Calculated properties

- zinc-blende CdS (F-43m), (110) surface, 4.2 Å film: HSE06@PBE theoretical band-gap energy 2.96 eV; vs observed: bulk CdS (sphalerite, F-43m): band gap = 2.42 eV (298 K)
- cubic palladium diselenide, Bi$_\text{Se}$, substituted fraction x = 1/16: PBE unit cell dimension a 6.302 Å, mean dopant-site bond length (CN = 4) 2.738 Å, volume change per atom 1.627 %
- TaMoW$_2$CN$_3$ (P3m1): revPBE+SOC (remark: doubtful: it includes the strain energy of another functional's geometry) ΔH$_{mix}$ relative to TaMo$_3$CN$_3$ (P3m1) and TaW$_3$CN$_3$ (P3m1) -36.53 meV/atom
- RuNiSi$_4$ (P4/mmm): PBEsol density of states within about 0.4 eV of the Fermi energy 0.343 states/eV per atom
- ordered Hf$_{0.5}$Ti$_{0.5}$N(010) (Pmmn), film 8.8 angstroms in thickness: PW91 theoretical band-gap energy 0.00 eV
- ScCrFeCoO$_6$ (R3): PBEsol magnetic moment per atom 0.80 μB per atom
- Al4Te2SeS (Pm), As substituting for S, 1 in 4: PBE substitutional energy 1.85 eV
- TaMoCN(11-20) (P3m1), film 8.8 angstroms in thickness: r2SCAN+SOC theoretical band-gap energy 0.00 eV
- 1T-titanium diselenide (P-3m1), nanosheet, 4-layer-thick film: r2SCAN work function 5.50 eV
- Hf$_4$Se$_4$Te$_3$S, nanosheet: PBEsol unit cell dimension a 7.502 Å, mean distance to the closest neighbouring atom 2.656 Å, z$_{max}$ − z$_{min}$ of the atomic positions 3.404 Å, average bond length from Hf to its 6 closest atoms 2.716 Å
- Fe3N (P6322), B substituting for N, 25% B: SCAN density of states within about 0.4 eV of the Fermi energy 0.633 states/eV per atom, near-E$_F$ spin polarization -47.92 %, cell spin magnetic moment 28.74 Bohr magnetons, maximum atom-resolved spin moment 2.499 Bohr magnetons
- WMoSe$_3$Te (P2/m): MACE-MPA-0+D3(BJ) (machine-learned potential) lowest optical phonon frequency at Γ (imaginary shown as negative) 21.56 cm-1
- BaSrTi2O6 (P4mm), Pb substituting for Sr, 1 in 4: PBE unit cell dimension a 3.954 Å, cell length c 8.269 Å, mean dopant-site bond length (CN = 12) 2.847 Å, volume change per atom 0.978 %
- HfVS$_4$ (P2/m): PBE+D3(BJ) average volume per atom 18.9 Å^3/atom
- Zn4GeSiO8 (I-4), neutral O vacancy (next to 1 Si), 42-atom cell: HSE06@PBE theoretical largest eigenvalue gap in the neighborhood of the Fermi level 3.161 eV, theoretical occupied-unoccupied gap 3.161 eV
- GeSiO4 (I41md), (110) surface, 4.3 Å film: r2SCAN (remark: doubtful: it includes the strain energy of another functional's geometry) surface energy per unit area 1.20 J/m2